Calculated properties

crystal & space group & method & highest mode slope [cm-1/GPa] & highest mode Gruneisen parameter & least Gruneisen parameter of modes from 50 cm-1 & bulk modulus [GPa] \\
\hline
TbRh2Ge2 & I4/mmm & DFT (r2SCAN) & 4.8 & 2.56 & 1.3 & 145 \\
L12 TiZn3 & Pm-3m & DFT (r2SCAN) & 4.2 & 1.73 & 1.73 & 112 \\